Calculated properties

B2GP-PLYP-D3(BJ)//ωB97X-D3(BJ) gives gaseous GaMe(PH3) (name: methyl(phosphine)gallium) (remark: not checked against measurements) a vertical IP of 7.32 eV and an adiabatic ionisation energy of 6.87 eV.

scalar-relativistic r2SCAN predicts that an isolated pair of neutral Ir and Pt atoms (lowest electronic state found) has an E_HOMO at R = 1.6 Å of -4.36 eV, an E_HOMO at R = 1.8 Å of -4.81 eV, an E_HOMO at R = 2 Å of -4.56 eV and an E_HOMO at R = 2.2 Å of -4.94 eV.

harmonic transition-state theory on rev-vdW-DF2 gives CHCHCC* → CCHCC* + H* on Al/Co-terminated CoAl(110) (remark: this method missed its lab check on barriers) a log₁₀ of the forward rate constant kf (s⁻¹) at 200 °C of 9.1, a log₁₀ of the forward rate constant kf (s⁻¹) at 300 °C of 9.9, a log₁₀ of the forward rate constant kf (s⁻¹) at 400 °C of 10.5 and a log10 of the reverse reaction rate per site in s⁻¹ at unit coverages and 300 °C of 6.9.

HSE06 on r2SCAN geometries predicts that a Zn atom (bonded to 4 O; 3.79 Å from the defect) at interstitial H (charge -1; as H on metal; nearest metals Zn at 1.6 Å, In at 2.1 Å, In at 2.9 Å, In at 3.0 Å and In at 3.1 Å) in amorphous In-Ga-Zn oxide (In:Ga:Zn = 4:2:3) (remark: such values missed their lab check; a learned potential made the glass; usually not the lowest form at this charge) has an electric quadrupole interaction constant C_Q(⁶⁷Zn) of -20.5 MHz.

B2GP-PLYP-D3(BJ)//ωB97X-D3(BJ) predicts that gaseous FeO2 (name: iron dioxide) (remark: the double hybrid and the other functionals disagree; a ground state's spin is unsure) has a vertical IP of 11.42 eV.

rev-vdW-DF2 predicts that decomposition of adsorbed Zn(C2H5)2 to adsorbed Zn(C2H5) and adsorbed C2H5 on the Ir(111) surface (remark: this method puts whole depositions too far uphill) has a ΔE_rxn (species adsorbed separately) of -0.72 eV.

optB88-vdW//rev-vdW-DF2 gives the net deposition reaction MoI4 (g) + 4⁄3 SiH3CH3 (g) -> Mo (s) + 4⁄3 SiI3CH3 (g) + 2 H2 (g) (remark: this method missed its lab check, putting depositions too far uphill) a ZPE-uncorrected reaction energy (electronic energies only) of -1.73 eV, a Gibbs reaction energy at 200 °C, all gases at 1 bar each of -2.10 eV, a Gibbs reaction energy at 300 °C, all gases at 1 bar each of -2.17 eV and a Gibbs reaction energy at 400 °C, all gases at 1 bar each of -2.24 eV.

PBE0-D3(BJ)//ωB97X-D3(BJ) gives gaseous MoCpCl⁺ (quartet, cation of: chloro(cyclopentadienyl)molybdenum) (remark: the doublet is spin-contaminated, so the true gap may differ much) an electronic energy of the doublet relative to the quartet of 0.55 eV.